formula & system & method & remark & initial mean ICOHP of intact P–In backbonds, surface P later bonded to 1 added H [eV] & post-modification mean ICOHP of surviving back bonds to In at surface P bonded to 1 added H [eV] \\
\hline
initially bare InP(110), after adsorbing 4.1 HF per nm² & 1.47 nm² cell & r2SCAN+rVV10 & a rebuilt layer, which a real surface needn't reach; from a provisional projection & -4.86 & -4.45 \\